Computed values

When HfSiO4 in Cmmm (at 5 GPa) is calculated with DFT-PBEsol, the lattice constant a is 6.292 Å, the lattice constant b is 6.454 Å, the lattice constant c is 2.929 Å, the density is 7.554 g/cm³, the mean distance to the nearest neighbour is 1.836 Å and the mean distance from the Hf site to its 6 nearest neighbours is 2.037 Å. Measurements on HfSiO4 (hafnon, zircon type, I41/amd) at ambient pressure find a density of 7 g/cm³.
We ran mBJ on ordered Na₀.₂₅Li₀.₇₅H in Pmmm (biaxially strained by +1.5% in the (100) plane) and found that its computed smallest direct gap is 5.719 eV.
When BaSnNb2O6 in P4/mmm is calculated with DFT-PBEsol, the volume is 13 Å³/atom.
When C15 CaPd₂ in Fd3̄m is calculated with DFT-PBE, the lowest optical phonon at the zone centre (negative if imaginary) is 65.63 cm⁻¹.
We ran DFT-PBEsol on Co2 Fe3 Pt1 in P4/mmm (biaxially strained by -1.5% in the (001) plane) and found that its volume is 12 Å³/atom.
We ran DFT-PBEsol on FeCoB2 in Pmn21 (-3% uniaxial strain along [010]) and found that its net moment is 0.2 μB/atom.
When cubic BaTiO3 in Pm-3m is calculated with hybrid DFT (HSE06), the computed smallest direct gap is 3.212 eV. Experimentally, BaTiO3 (Pm-3m) has a band gap of 3.41 eV (thermal gap from high-temperature equilibrium conductivity (above 600 C), conductivity minimum vs PO2).
When Al1 Ga2 In1 O6 in R3 (-1% axial strain in the [112̄0] direction) is calculated with DFT-PBEsol, the volume is 10 Å³/atom.